Crystal & Symmetry & System & Method & Remark & Result & observed \\
\hline
BaCrNiAs$_2$ & I$\bar{4}$m2, no. 119 & pressurized to 4 GPa & r²SCAN & doubtful & unit-cell edge length a 3.929 Å; unit-cell edge length c 12.93 Å; density ρ 6.618 g/cm³; mean distance to the closest neighbouring atom 2.586 Å; shortest Ni–neighbor distance in the first coordination shell 2.397 Å; distance from nickel to the furthest atom in its first coordination sphere 2.397 Å & - \\
MgCdSSe & Pmm2, no. 25 & - & WC & - & calculated E$_{gap}$ 1.47 eV & - \\
N3Cl & Cmc21 & at 2 GPa & HSE06+D3 & - & unit-cell edge length a 5.484 Å; lattice constant b 11.38 Å; unit-cell edge length c 4.017 Å; density ρ 2.053 g/cm³; mean distance to the closest neighbouring atom 1.303 Å; shortest Cl–neighbor distance in the first coordination shell 1.716 Å & - \\
BaSr$_2$NbSn$_2$O$_9$ & P3m1, no. 156 & - & GGA-PBEsol & without LO-TO splitting & maximum zone-center phonon frequency (no LO-TO splitting) 626 1/cm & - \\
In$_2$AlGaSe$_4$ & Cm, no. 8 & - & MS0 & doubtful: it includes the strain energy of another functional's geometry & heat of formation -0.58 eV per atom & - \\
Ti$_3$C & R$\bar{3}$c, no. 167 & - & r²SCAN & - & lowest zone-centre optic mode frequency (negative when imaginary) -72.26 1/cm & - \\
SrAgLiGe$_2$ & I$\bar{4}$m2, no. 119 & - & r²SCAN & - & density of states within about 0.2 eV of the Fermi energy 0.322 states/eV per atom & - \\
BaZnGa$_3$ & I4mm, no. 107 & - & DFT-LDA & - & density of states within about 0.2 eV of the Fermi energy 0.375 states/eV per atom & - \\
MnBeZn$_2$O$_4$ & I$\bar{4}$2m, no. 121 & -2.4% axial strain in the [110] direction & AM05 & - & calculated E$_{gap}$ 0.00 eV & - \\
Sc$_2$S$_3$ & C2/c, no. 15 & - & evGW0@r2SCAN & - & calculated direct band gap 2.803 eV & Sc2S3 (Fddd): band gap = 2.8 eV \\
Fr$_2$Rb$_2$CuAg$_3$Te$_4$ & Cm, no. 8 & - & r²SCAN & - & electron band mass 0.11 m_e & - \\
CuBi$_2$ReO$_6$ & C2/m, no. 12 & - & GGA-PBEsol & doubtful: two programs disagree under PBEsol & density of states within about 0.2 eV of the Fermi energy 0.274 states/eV per atom & - \\